crystal; space group; case; method; strain energy [meV/atom]; shearing stress [GPa]
Fe₃Co₂Ni; P4/mmm; applied [100]–[001] shear of +3.6%; EAM (force field); 5.566; 4.334
MgZn₄O₅; R-3m; applied [0001]–[11-20] shear of +2.25%; rigid-ion Morse (force field); 1.535; 2.392